DFT results

With DFT (PBEsol), we obtain for Fe2 Mn3 Ni2 Pt1 (R3m, #160) (in the Fe2CoMn3Ni2 lattice) (remark: doubtful: the cells may be in different spin or electronic states, so their differences needn't come from the stated change) a net moment of 0.27 μB/atom. Calculations on C10H4Br2N4S4 (P21/c) (at 4 GPa) with rVV10 yield a lowest optical phonon at the zone centre (negative if imaginary) of 37.82 cm⁻¹. Calculations on C32H22Br2O2 (P-1, #2) with HISS (remark: doubtful) yield a hole mass (harmonic mean over directions) of 1.318 m_e. Calculations on C4H5BrN2O (P-1) (at 3 GPa) with TASK (remark: doubtful) yield a mean electron mass of 2.29 m_e. Calculations on Cd3 S1 Se2 Te1 Zn1 (Amm2, #38) with DFT (PBEsol) yield an energy of formation of -0.49 eV/atom. Calculations on mercury tungstate (I41/a, #88) with r²SCAN0 yield a calculated band gap of 4.50 eV. Calculations on C16H20Te2 (P-1, #2) with HSE06+D3(BJ) (remark: doubtful) yield a mean electron mass of 1.88 m_e. With r2SCAN meta-GGA, we obtain for Al1 Hf1 N6 Zr4 (C2/m, #12) ((001) biaxial strain, ε = -1%) a volume of 12.7 Å³/atom.